Calculated properties

compound, symmetry, theory, remark, result
Lu4Te3O4, C2/m, DFT-PBEsol, "doubtful: the k-mesh, or the interpolation on it, may be too coarse", median energy of optical transitions 1.240 eV
hexagonal-diamond Ge, -, DFT-r2SCAN, -, median energy of optical transitions 3.465 eV
Be2Si2SbAs3, C2, evGW@r2SCAN, -, median energy of optical transitions 4.954 eV
SnSO, P213, M05-2X, -, median energy of optical transitions 9.152 eV
HfZrTiS3Se3, R3, HSE06+D3, -, median energy of optical transitions 4.033 eV; mixing energy relative to Zr2TiS3Se3 and Hf2TiS3Se3 in the R3 structure 0.278 meV per atom
RbCsAu4As2, F222, DFT-r2SCAN, -, median energy of optical transitions 2.494 eV
Ag4TiTe4, I-42m, GAM, -, median energy of optical transitions 2.918 eV
Ba3SrSnS5, Cm, DFT-HSE06, -, median energy of optical transitions 5.597 eV